Calculated properties

We ran HSEsol+SOC on orthorhombic ScTa$_{5}$ (space group Cmmm) (at 1 GPa) (remark: doubtful: it includes the strain energy of another functional's geometry) and found that its ΔH relative to Cm is -64.05 meV per atom.